Computed values

crystal, space group, system, method, remark, result, expt.
CdSc2SeTe3, P1, -, vdW-DF2, without LO-TO splitting, highest-frequency Γ mode without LO–TO splitting 254 cm^-1, -
ordered WSe1.5Te0.5, "Imm2, no. 44", -, vdW-DF-C09, -, electron effective mass m* 0.48 mₑ, -
RbKO, "R-3m, no. 166", -, r2SCAN, doubtful, mh* (harmonic average over directions) 3.802 mₑ, -
ZrS2, "I4/m, no. 87", -, PET-OMat-S (machine-learned potential), -, volume 27.3 Å³/atom, -
NbZn2, "P6/mmm, no. 191", -, PBEsol, -, wavenumber of the lowest-lying optical phonon at the Brillouin zone centre (negative if imaginary) 99.83 cm^-1; phonon-limited in-plane resistivity ρab at 300 K 61.23 uOhm cm; phonon-limited electrical resistivity ρc at 300 K 16.78 uOhm cm; electron-phonon coupling strength λ 0.263; electron mean free path (EMFP) at 300 K 8.156 nm, -
MgY2S3, "P-3m1, no. 164", -, PBEsol, -, in-plane ρ0 × λ (⊥ c) 16.93 10⁻¹⁶ Ω m²; VRH Poisson's ratio 0.271; polycrystalline longitudinal sound velocity 6.047 km s⁻¹; aggregate shear-wave velocity VS 3.388 km s⁻¹; θD^el 416.9 K, -
LuOBr, "P4/nmm, no. 129", -, r2SCAN+D3(BJ), -, a 3.745 Å; c 8.330 Å; crystallographic density Dx 7.702 g/cm3; ⟨dNN⟩ 2.487 Å; average distance from Lu to its 4 nearest neighbors 2.175 Å, "a = 3.77, c = 8.387 Å"
SrCa3Cu, Pm-3m, -, PET-OMAD-S (machine-learned potential), -, bulk modulus B 22 GPa, -
Sr3La2O5Te, "P4/mmm, no. 123", -, r2SCAN, -, calculated energy band gap 1.28 eV, -
CdZn5Te6, "P3m1, no. 156", -, PBEsol, without LO-TO splitting, highest-frequency Γ mode without LO–TO splitting 198 cm^-1, -
BaTiF6, Fm-3m, -, r2SCAN, -, volume 22.3 Å³/atom, -
HfTaW2Si2, "Fmm2, no. 42", -, HSE06, without LO-TO splitting, highest-frequency Γ mode without LO–TO splitting 462 cm^-1, -
SrLaNi4, "F-43m, no. 216", -, PBEsol, -, bulk modulus B 103 GPa, -
Ge4SSeTe2, "R3m, no. 160", (0001) plane strained biaxially by -0.5%, PBEsol, without LO-TO splitting, highest-frequency Γ mode without LO–TO splitting 226 cm^-1, -
RbSbTe2, "R-3m, no. 166", -, MS2, -, calculated energy band gap 0.80 eV, -
ordered BeBr1.5Cl0.5, "P1, no. 1", -, HSE06+D3, -, frequency of the highest optical mode at Γ in the computed cell 640.8 cm^-1, -